Relaxed structures from a DFT study of the reaction O-B(OiPr)2* + H2O → O-B(OH)(OiPr)* + iPrOH (co-reactant's ligand exchange; following O-H* + B(OiPr)3 → O-B(OiPr)2* + iPrOH; the grafted B is bonded to one O of the surface) on α-cristobalite SiO2(101) with 4.9 single silanols per nm²

They can include metastable forms, forms that only their symmetry keeps from distorting, and reference structures, such as a clean host or a free molecule. Many lattices were held, and may come from another functional. Learned potentials proposed many of the starting structures, and made any amorphous part.

A slab (1 B, 6 C, 29 H, 66 O and 32 Si atoms), relaxed in r2SCAN+rVV10 with the first 40 atoms held:
134
Lattice="12.8567 0 0 -2.0524 12.6918 0 0 0 25" pbc="T T F"
H 7.08 2.814 6
H 3.353 5.987 6
H -0.375 9.16 6
H 8.755 12.333 6
H 1.73 0.184 6.474
H 10.859 3.357 6.474
H 7.132 6.53 6.474
H 3.405 9.703 6.474
O 5.86 1.102 7.332
O 2.133 4.275 7.332
O 11.262 7.448 7.332
O 7.535 10.621 7.332
Si 6.589 2.542 7.355
Si 2.862 5.715 7.355
Si -0.866 8.888 7.355
Si 8.264 12.061 7.355
Si 2.254 0.294 7.843
O 9.266 0.518 7.774
Si 11.383 3.467 7.843
O 5.539 3.691 7.774
Si 7.656 6.64 7.843
O 1.812 6.864 7.774
Si 3.929 9.813 7.843
O 10.942 10.037 7.774
O 0 2.816 7.898
O 9.129 5.989 7.898
O 5.402 9.162 7.898
O 1.675 12.335 7.898
Si 5.232 0.017 8.345
O 2.383 1.84 8.29
Si 1.505 3.19 8.345
O 11.512 5.013 8.29
Si 10.634 6.363 8.345
O 7.785 8.186 8.29
Si 6.907 9.536 8.345
O 4.058 11.358 8.29
O 7.806 2.577 8.414
O 4.078 5.75 8.414
O 0.351 8.923 8.414
O 9.48 12.096 8.414
Si 10.777 11.24 8.841
Si 9.107 1.718 8.856
O 10.409 2.675 8.865
Si 5.379 4.894 8.854
O 6.682 5.848 8.866
Si 1.648 8.065 8.851
O 2.954 9.019 8.868
O -0.771 12.189 8.869
O 5.264 0.648 9.829
O 1.547 3.82 9.831
O 10.649 7.003 9.827
O 6.938 10.161 9.833
O 1.425 7.493 10.346
O 10.538 10.657 10.324
O 8.938 1.129 10.352
O 5.186 4.33 10.356
O 0.133 2.11 11.228
Si 4.635 0.374 11.285
Si 0.898 3.537 11.276
O 9.265 5.306 11.265
Si 10.021 6.737 11.288
O 5.506 8.495 11.275
Si 6.312 9.902 11.295
O 1.829 11.629 11.251
O 3.595 1.557 11.644
O -0.135 4.723 11.635
O 8.991 7.921 11.665
O 5.301 11.105 11.661
Si 11.099 10.829 11.826
Si 9.442 1.325 11.881
Si 5.696 4.51 11.885
Si 1.955 7.643 11.867
O -0.289 10.17 11.937
O 3.431 7.017 12.009
O 10.918 0.704 12.107
O 7.17 3.886 12.075
O -1.598 12.383 12.246
O 9.558 2.888 12.263
O 5.799 6.064 12.318
O 2.077 9.2 12.309
Si 1.226 10.57 12.315
O 5.805 0.41 12.398
Si 12.466 1.067 12.359
O 2.054 3.541 12.411
Si 8.709 4.259 12.379
O 11.214 6.761 12.381
Si 4.951 7.435 12.374
O 7.48 9.898 12.412
O 8.406 0.544 12.844
Si 3.391 2.705 12.772
O 4.665 3.696 12.832
Si -0.352 5.87 12.761
O 0.94 6.842 12.839
Si 8.817 9.07 12.799
O 10.091 10.066 12.825
Si 5.076 12.245 12.791
O -0.169 1.732 13.834
O 1.326 11.249 13.764
O 8.839 4.904 13.861
O 5.133 8.044 13.869
H 4.946 8.978 14.025
H 0.739 1.707 14.168
O 3.08 2.032 14.222
H 9.733 5.062 14.195
O -0.707 5.182 14.193
O 4.819 11.523 14.221
H -0.382 4.287 14.345
O 8.724 8.461 14.295
H 8.011 7.839 14.474
H -1.048 10.877 14.538
H 3.719 1.388 14.568
H 4.016 11.827 14.687
H 0.351 8.829 14.854
B 1.34 11.607 15.071
H -1.359 8.503 15.174
O 2.409 12.404 15.449
C -0.482 9.056 15.524
C -0.79 10.538 15.546
O 0.386 11.285 15.968
H 10.033 10.364 16.183
H 5.066 2.15 16.291
H 6.496 1.101 16.385
H -0.226 8.706 16.528
C 10.939 10.895 16.486
H 10.737 11.968 16.464
C 4.646 0.098 16.846
C 5.528 1.327 16.841
H 4.177 11.366 17.176
H 3.655 0.333 17.25
H -1.667 10.604 17.51
H 2.549 10.752 17.558
C 3.202 11.626 17.6
H 5.704 1.663 17.865
H 3.347 11.893 18.649

A slab (1 B, 3 C, 23 H, 66 O and 32 Si atoms), relaxed in r2SCAN+rVV10 with the first 40 atoms held:
125
Lattice="12.8567 0 0 -2.0524 12.6918 0 0 0 25" pbc="T T F"
H 7.08 2.814 6
H 3.353 5.987 6
H -0.375 9.16 6
H 8.755 12.333 6
H 1.73 0.184 6.474
H 10.859 3.357 6.474
H 7.132 6.53 6.474
H 3.405 9.703 6.474
O 5.86 1.102 7.332
O 2.133 4.275 7.332
O 11.262 7.448 7.332
O 7.535 10.621 7.332
Si 6.589 2.542 7.355
Si 2.862 5.715 7.355
Si -0.866 8.888 7.355
Si 8.264 12.061 7.355
Si 2.254 0.294 7.843
O 9.266 0.518 7.774
Si 11.383 3.467 7.843
O 5.539 3.691 7.774
Si 7.656 6.64 7.843
O 1.812 6.864 7.774
Si 3.929 9.813 7.843
O 10.942 10.037 7.774
O 0 2.816 7.898
O 9.129 5.989 7.898
O 5.402 9.162 7.898
O 1.675 12.335 7.898
Si 5.232 0.017 8.345
O 2.383 1.84 8.29
Si 1.505 3.19 8.345
O 11.512 5.013 8.29
Si 10.634 6.363 8.345
O 7.785 8.186 8.29
Si 6.907 9.536 8.345
O 4.058 11.358 8.29
O 7.806 2.577 8.414
O 4.078 5.75 8.414
O 0.351 8.923 8.414
O 9.48 12.096 8.414
Si 9.112 1.723 8.847
Si 10.773 11.237 8.849
O 10.41 2.681 8.863
Si 5.378 4.892 8.858
O 6.68 5.848 8.865
Si 1.647 8.066 8.851
O 2.955 9.016 8.87
O -0.771 12.183 8.869
O 1.545 3.839 9.816
O 10.685 7.016 9.816
O 6.919 10.15 9.838
O 5.264 0.609 9.855
O 8.959 1.151 10.345
O 10.499 10.663 10.332
O 5.189 4.321 10.36
O 1.413 7.51 10.352
O 0.184 2.076 11.206
O 9.212 5.326 11.172
Si 10.01 6.733 11.246
Si 4.637 0.324 11.317
Si 0.909 3.525 11.259
O 5.503 8.488 11.304
Si 6.295 9.905 11.305
O 1.802 11.59 11.258
O -0.16 4.684 11.616
O 8.989 7.926 11.599
O 3.612 1.516 11.69
O 5.303 11.122 11.672
Si 11.043 10.808 11.846
Si 9.461 1.387 11.867
Si 5.68 4.499 11.897
Si 1.911 7.632 11.884
O -0.345 10.136 11.913
O 3.393 7.025 12.034
O 10.926 0.761 12.123
O 7.168 3.909 12.106
O 9.583 2.954 12.239
Si 8.71 4.307 12.335
O 5.768 6.06 12.315
Si 1.15 10.552 12.313
O -1.64 12.355 12.276
Si 12.487 1.075 12.366
O 2.086 3.57 12.362
O 11.167 6.708 12.376
Si 4.914 7.429 12.385
O 2.013 9.18 12.379
O 7.473 9.907 12.411
O 5.773 0.294 12.473
Si -0.39 5.82 12.747
O 8.386 0.651 12.806
Si 3.376 2.688 12.791
O 4.668 3.666 12.846
O 0.894 6.804 12.832
Si 8.776 9.024 12.772
O 10.053 10.019 12.847
Si 5.139 12.261 12.822
O -0.116 1.787 13.811
O 8.927 5.034 13.782
O 1.152 11.257 13.773
O 4.927 8.089 13.872
H 0.804 1.771 14.127
H 9.827 4.977 14.139
O 2.957 2.071 14.228
O -0.753 5.109 14.167
H 8.679 7.337 14.232
O 8.477 8.281 14.183
H -0.425 4.21 14.3
H 5.784 8.31 14.257
O 5.171 11.668 14.316
H 3.424 1.302 14.616
H 2.826 9.566 14.619
H 4.487 11.05 14.622
B 2.047 11.38 14.793
O 2.907 10.368 15.154
H 6.271 1.425 15.362
O 2.077 12.575 15.44
H 4.979 2.291 16.229
C 5.704 1.474 16.295
C 5.009 0.16 16.57
H 3.693 12.045 16.626
H 6.402 1.698 17.105
H 3.391 0.957 17.744
C 4.16 0.183 17.822
H 1.619 11.911 17.984
H 4.782 0.402 18.693

A slab (1 B, 3 C, 23 H, 66 O and 32 Si atoms), relaxed in r2SCAN+rVV10 with the first 40 atoms held:
125
Lattice="12.8567 0 0 -2.0524 12.6918 0 0 0 25" pbc="T T F"
H 7.08 2.814 6
H 3.353 5.987 6
H -0.375 9.16 6
H 8.755 12.333 6
H 1.73 0.184 6.474
H 10.859 3.357 6.474
H 7.132 6.53 6.474
H 3.405 9.703 6.474
O 5.86 1.102 7.332
O 2.133 4.275 7.332
O 11.262 7.448 7.332
O 7.535 10.621 7.332
Si 6.589 2.542 7.355
Si 2.862 5.715 7.355
Si -0.866 8.888 7.355
Si 8.264 12.061 7.355
Si 2.254 0.294 7.843
O 9.266 0.518 7.774
Si 11.383 3.467 7.843
O 5.539 3.691 7.774
Si 7.656 6.64 7.843
O 1.812 6.864 7.774
Si 3.929 9.813 7.843
O 10.942 10.037 7.774
O 0 2.816 7.898
O 9.129 5.989 7.898
O 5.402 9.162 7.898
O 1.675 12.335 7.898
Si 5.232 0.017 8.345
O 2.383 1.84 8.29
Si 1.505 3.19 8.345
O 11.512 5.013 8.29
Si 10.634 6.363 8.345
O 7.785 8.186 8.29
Si 6.907 9.536 8.345
O 4.058 11.358 8.29
O 7.806 2.577 8.414
O 4.078 5.75 8.414
O 0.351 8.923 8.414
O 9.48 12.096 8.414
Si 10.775 11.238 8.849
Si 9.109 1.72 8.856
O 10.409 2.677 8.865
Si 5.377 4.892 8.856
O 6.681 5.847 8.866
Si 1.651 8.066 8.852
O 2.954 9.021 8.867
O -0.773 12.186 8.869
O 5.239 0.639 9.84
O 1.527 3.841 9.816
O 10.677 7.004 9.823
O 6.938 10.174 9.824
O 10.519 10.664 10.337
O 8.942 1.154 10.36
O 5.18 4.326 10.358
O 1.459 7.494 10.352
O 0.149 2.106 11.227
O 9.224 5.305 11.201
O 5.49 8.488 11.222
Si 4.612 0.382 11.307
Si 0.882 3.552 11.26
Si 10 6.727 11.255
Si 6.274 9.909 11.265
O 1.765 11.656 11.263
O -0.177 4.724 11.611
O 8.967 7.918 11.592
O 5.255 11.107 11.614
O 3.595 1.579 11.687
Si 9.421 1.353 11.897
Si 5.666 4.519 11.894
Si 1.931 7.679 11.889
Si 11.04 10.823 11.858
O -0.345 10.172 11.98
O 10.902 0.76 12.145
O 7.146 3.914 12.111
O 3.41 7.085 12.13
O 9.525 2.918 12.296
O 5.784 6.083 12.29
O 2.026 9.237 12.313
Si 1.168 10.604 12.335
O -1.665 12.373 12.286
O 5.785 0.379 12.417
Si 12.46 1.094 12.381
O 2.057 3.618 12.362
Si 8.689 4.294 12.358
O 11.152 6.735 12.393
Si 4.956 7.466 12.369
O 7.437 9.912 12.39
Si -0.387 5.864 12.743
Si 8.746 9.033 12.748
O 8.372 0.559 12.83
Si 3.35 2.741 12.795
O 0.885 6.862 12.819
O 10.026 10.022 12.837
Si 5.067 12.225 12.781
O 4.638 3.724 12.854
O -0.136 1.797 13.829
O 8.896 5.033 13.804
O 5.16 8.184 13.823
O 1.257 11.318 13.771
H 0.792 1.819 14.121
O 2.911 2.14 14.229
H 9.787 4.962 14.175
O -0.708 5.165 14.181
H 8.672 7.361 14.228
H 6.064 8.173 14.17
O 8.411 8.289 14.158
H 4.909 10.543 14.233
O 4.891 11.507 14.22
H -0.38 4.266 14.311
H 0.417 9.058 14.507
H 3.35 1.39 14.679
H 2.786 8.556 15.072
B 1.296 11.384 15.127
H 1.764 7.148 15.399
C 0.73 9.027 15.558
O 1.595 12.628 15.646
C 1.974 8.178 15.699
O 1.04 10.374 15.987
H -0.699 7.517 16.084
H -1.3 9.175 16.278
C -0.427 8.529 16.396
H 1.615 12.626 16.607
H 2.311 8.178 16.74
H -0.148 8.504 17.452

A slab (1 B, 3 C, 23 H, 66 O and 32 Si atoms), relaxed in r2SCAN+rVV10 with the first 40 atoms held:
125
Lattice="12.8567 0 0 -2.0524 12.6918 0 0 0 25" pbc="T T F"
H 7.08 2.814 6
H 3.353 5.987 6
H -0.375 9.16 6
H 8.755 12.333 6
H 1.73 0.184 6.474
H 10.859 3.357 6.474
H 7.132 6.53 6.474
H 3.405 9.703 6.474
O 5.86 1.102 7.332
O 2.133 4.275 7.332
O 11.262 7.448 7.332
O 7.535 10.621 7.332
Si 6.589 2.542 7.355
Si 2.862 5.715 7.355
Si -0.866 8.888 7.355
Si 8.264 12.061 7.355
Si 2.254 0.294 7.843
O 9.266 0.518 7.774
Si 11.383 3.467 7.843
O 5.539 3.691 7.774
Si 7.656 6.64 7.843
O 1.812 6.864 7.774
Si 3.929 9.813 7.843
O 10.942 10.037 7.774
O 0 2.816 7.898
O 9.129 5.989 7.898
O 5.402 9.162 7.898
O 1.675 12.335 7.898
Si 5.232 0.017 8.345
O 2.383 1.84 8.29
Si 1.505 3.19 8.345
O 11.512 5.013 8.29
Si 10.634 6.363 8.345
O 7.785 8.186 8.29
Si 6.907 9.536 8.345
O 4.058 11.358 8.29
O 7.806 2.577 8.414
O 4.078 5.75 8.414
O 0.351 8.923 8.414
O 9.48 12.096 8.414
Si 5.381 4.895 8.85
Si 10.77 11.237 8.843
Si 9.105 1.719 8.853
O 10.411 2.672 8.866
O 6.683 5.851 8.864
Si 1.651 8.067 8.856
O 2.955 9.021 8.867
O -0.773 12.182 8.873
O 5.229 0.624 9.848
O 1.554 3.793 9.841
O 10.695 7.004 9.822
O 6.956 10.181 9.819
O 5.207 4.33 10.349
O 10.472 10.648 10.318
O 8.904 1.156 10.352
O 1.462 7.515 10.366
O 9.306 5.246 11.184
O 5.508 8.49 11.2
Si 4.642 0.371 11.335
O 0.174 2.064 11.27
Si 0.937 3.496 11.3
Si 10.043 6.685 11.256
Si 6.302 9.902 11.261
O 1.801 11.639 11.32
O -0.12 4.678 11.634
O 8.979 7.844 11.61
O 5.288 11.095 11.624
O 3.628 1.561 11.741
Si 11.034 10.759 11.822
Si 9.432 1.318 11.876
Si 5.717 4.544 11.872
Si 1.95 7.676 11.903
O -0.344 10.113 11.857
O 10.909 0.684 12.025
O 7.192 3.922 12.083
O 3.438 7.094 12.107
O 9.563 2.872 12.307
Si 8.741 4.26 12.348
O 5.839 6.109 12.264
Si 1.129 10.579 12.331
O -1.658 12.298 12.297
O 5.835 0.366 12.42
Si 12.449 1.013 12.361
O 2.087 3.536 12.428
O 11.204 6.704 12.386
Si 4.983 7.473 12.353
O 2.011 9.227 12.377
O 7.475 9.876 12.377
Si -0.341 5.826 12.749
Si 8.761 8.975 12.748
O 8.415 0.53 12.844
O 4.678 3.786 12.829
O 0.931 6.824 12.831
O 10.062 9.942 12.828
Si 5.105 12.205 12.797
Si 3.446 2.741 12.851
O -0.21 1.655 13.846
O 8.947 5.013 13.786
O 5.166 8.193 13.807
O 1.032 11.29 13.783
H 9.835 4.939 14.164
O -0.68 5.133 14.187
H 8.654 7.31 14.229
H 6.062 8.179 14.174
O 8.421 8.247 14.165
H -0.135 8.884 14.197
H 4.86 10.525 14.237
O 4.949 11.486 14.235
H -0.291 4.264 14.348
H 0.45 1.195 14.385
O 3.363 2.212 14.362
H 2.905 1.396 14.619
B 0.221 11.402 14.868
O 1.94 0.004 15.269
C -0.052 8.998 15.286
H 2.106 9.192 15.267
H 1.513 7.542 15.489
H 10.721 8.543 15.595
O -0.286 10.395 15.605
H -1.044 7.146 15.722
C 1.331 8.589 15.746
C -1.158 8.208 15.948
H -0.542 12.675 16.132
H 1.416 8.702 16.83
H -1.114 8.339 17.033

A slab (1 B, 3 C, 23 H, 66 O and 32 Si atoms), relaxed in r2SCAN+rVV10 with the first 40 atoms held:
125
Lattice="12.8567 0 0 -2.0524 12.6918 0 0 0 25" pbc="T T F"
H 7.08 2.814 6
H 3.353 5.987 6
H -0.375 9.16 6
H 8.755 12.333 6
H 1.73 0.184 6.474
H 10.859 3.357 6.474
H 7.132 6.53 6.474
H 3.405 9.703 6.474
O 5.86 1.102 7.332
O 2.133 4.275 7.332
O 11.262 7.448 7.332
O 7.535 10.621 7.332
Si 6.589 2.542 7.355
Si 2.862 5.715 7.355
Si -0.866 8.888 7.355
Si 8.264 12.061 7.355
Si 2.254 0.294 7.843
O 9.266 0.518 7.774
Si 11.383 3.467 7.843
O 5.539 3.691 7.774
Si 7.656 6.64 7.843
O 1.812 6.864 7.774
Si 3.929 9.813 7.843
O 10.942 10.037 7.774
O 0 2.816 7.898
O 9.129 5.989 7.898
O 5.402 9.162 7.898
O 1.675 12.335 7.898
Si 5.232 0.017 8.345
O 2.383 1.84 8.29
Si 1.505 3.19 8.345
O 11.512 5.013 8.29
Si 10.634 6.363 8.345
O 7.785 8.186 8.29
Si 6.907 9.536 8.345
O 4.058 11.358 8.29
O 7.806 2.577 8.414
O 4.078 5.75 8.414
O 0.351 8.923 8.414
O 9.48 12.096 8.414
Si 9.111 1.722 8.847
Si 10.773 11.237 8.848
O 10.409 2.681 8.863
Si 5.378 4.892 8.858
O 6.68 5.848 8.866
Si 1.648 8.067 8.85
O 2.956 9.016 8.871
O -0.771 12.183 8.869
O 1.544 3.838 9.818
O 10.684 7.014 9.818
O 6.92 10.153 9.837
O 5.267 0.613 9.853
O 8.959 1.146 10.344
O 10.503 10.66 10.331
O 5.189 4.321 10.359
O 1.415 7.51 10.351
O 0.179 2.083 11.212
O 9.215 5.328 11.184
Si 4.64 0.327 11.314
Si 0.91 3.529 11.263
Si 10.013 6.734 11.251
O 5.516 8.484 11.304
Si 6.3 9.905 11.304
O 1.804 11.594 11.252
O -0.151 4.693 11.622
O 8.994 7.929 11.606
O 3.614 1.518 11.688
O 5.301 11.117 11.671
Si 11.051 10.81 11.843
Si 9.463 1.38 11.865
Si 5.683 4.496 11.895
Si 1.919 7.636 11.88
O -0.338 10.136 11.912
O 3.4 7.027 12.027
O 10.928 0.752 12.121
O 7.17 3.902 12.102
O 9.586 2.948 12.234
Si 8.712 4.299 12.338
O 5.774 6.057 12.314
Si 1.158 10.555 12.309
O -1.631 12.358 12.266
Si 12.488 1.073 12.366
O 2.088 3.57 12.365
O 11.172 6.713 12.38
Si 4.921 7.427 12.383
O 2.024 9.185 12.37
O 7.48 9.917 12.407
O 5.777 0.296 12.468
O 8.39 0.645 12.806
Si 3.379 2.688 12.792
O 4.67 3.666 12.846
Si -0.382 5.83 12.751
O 0.902 6.815 12.833
Si 8.781 9.034 12.773
O 10.061 10.024 12.847
Si 5.14 12.258 12.819
O -0.118 1.771 13.817
O 8.922 5.01 13.793
O 1.165 11.261 13.768
O 4.933 8.085 13.871
H 0.8 1.752 14.135
O 2.965 2.068 14.229
H 9.819 4.948 14.154
O -0.74 5.127 14.175
O 8.474 8.302 14.189
H -0.382 4.244 14.33
H 8.702 7.366 14.258
H 5.79 8.297 14.26
O 5.171 11.665 14.313
H 3.441 1.303 14.614
H 2.815 9.556 14.627
H 4.497 11.033 14.612
B 2.061 11.38 14.788
O 2.907 10.359 15.158
H 6.274 1.471 15.354
O 2.11 12.579 15.425
H 4.969 2.293 16.239
C 5.715 1.494 16.291
C 5.051 0.16 16.55
H 3.754 12.061 16.58
H 6.412 1.726 17.099
C 4.22 0.137 17.814
H 3.438 0.901 17.766
H 1.695 11.854 17.952
H 4.849 0.34 18.684

A slab (1 B, 3 C, 23 H, 66 O and 32 Si atoms), relaxed in r2SCAN+rVV10 with the first 40 atoms held:
125
Lattice="12.8567 0 0 -2.0524 12.6918 0 0 0 25" pbc="T T F"
H 7.08 2.814 6
H 3.353 5.987 6
H -0.375 9.16 6
H 8.755 12.333 6
H 1.73 0.184 6.474
H 10.859 3.357 6.474
H 7.132 6.53 6.474
H 3.405 9.703 6.474
O 5.86 1.102 7.332
O 2.133 4.275 7.332
O 11.262 7.448 7.332
O 7.535 10.621 7.332
Si 6.589 2.542 7.355
Si 2.862 5.715 7.355
Si -0.866 8.888 7.355
Si 8.264 12.061 7.355
Si 2.254 0.294 7.843
O 9.266 0.518 7.774
Si 11.383 3.467 7.843
O 5.539 3.691 7.774
Si 7.656 6.64 7.843
O 1.812 6.864 7.774
Si 3.929 9.813 7.843
O 10.942 10.037 7.774
O 0 2.816 7.898
O 9.129 5.989 7.898
O 5.402 9.162 7.898
O 1.675 12.335 7.898
Si 5.232 0.017 8.345
O 2.383 1.84 8.29
Si 1.505 3.19 8.345
O 11.512 5.013 8.29
Si 10.634 6.363 8.345
O 7.785 8.186 8.29
Si 6.907 9.536 8.345
O 4.058 11.358 8.29
O 7.806 2.577 8.414
O 4.078 5.75 8.414
O 0.351 8.923 8.414
O 9.48 12.096 8.414
Si 1.645 8.064 8.845
Si 10.775 11.238 8.848
Si 9.109 1.72 8.85
O 10.41 2.677 8.864
Si 5.381 4.895 8.852
O 6.681 5.852 8.865
O 2.952 9.017 8.871
O -0.771 12.186 8.869
O 1.55 3.82 9.829
O 10.689 7.021 9.813
O 6.914 10.176 9.831
O 5.25 0.598 9.857
O 8.939 1.147 10.347
O 1.402 7.457 10.322
O 10.523 10.661 10.334
O 5.214 4.333 10.358
O 0.203 2.064 11.237
O 9.282 5.299 11.185
Si 4.653 0.365 11.341
Si 0.92 3.515 11.278
Si 10.04 6.727 11.254
O 5.51 8.507 11.269
Si 6.302 9.924 11.304
O 1.795 11.649 11.375
O -0.144 4.676 11.637
O 8.999 7.899 11.617
O 3.649 1.587 11.684
O 5.299 11.119 11.713
Si 1.948 7.595 11.833
Si 11.085 10.787 11.844
Si 9.471 1.35 11.864
Si 5.738 4.542 11.878
O 3.429 6.971 11.947
O -0.303 10.117 11.908
O 10.942 0.711 12.06
O 7.21 3.922 12.093
O 9.606 2.914 12.251
Si 8.76 4.284 12.343
O 5.841 6.104 12.287
Si 4.925 7.434 12.332
O 2.086 9.153 12.26
Si 1.198 10.506 12.346
O -1.605 12.334 12.291
Si 12.488 1.037 12.362
O 2.086 3.564 12.398
O 11.212 6.731 12.37
O 7.493 9.903 12.396
O 5.82 0.379 12.458
O 8.434 0.6 12.833
Si 3.434 2.76 12.781
O 4.705 3.753 12.838
Si -0.356 5.834 12.751
O 0.944 6.798 12.821
Si 8.794 9.02 12.772
O 10.083 10.001 12.838
Si 5.131 12.272 12.855
O -0.185 1.725 13.83
O 8.969 5.003 13.793
O 4.856 8.106 13.815
O 1.216 11.009 13.879
H 9.867 4.955 14.155
O -0.731 5.154 14.183
O 8.5 8.307 14.198
H 0.674 1.599 14.255
O 3.133 2.153 14.26
H 8.695 7.364 14.266
H 5.678 8.354 14.254
H -0.351 4.288 14.372
H 3.292 9.456 14.409
O 5.077 11.701 14.353
H 4.336 11.171 14.695
H 3.878 1.807 14.76
B 1.743 10.557 15.072
O 3.002 10.001 15.156
H -0.758 10.934 15.26
H 2.188 0.491 15.734
O 1.062 10.708 16.225
C -0.317 11.138 16.244
C -0.376 12.625 16.521
H 0.636 0.269 16.564
H -0.946 9.251 17.078
C -1.028 10.317 17.298
H 10.77 10.583 17.33
H 2.153 0.162 17.478
H -0.59 10.502 18.283
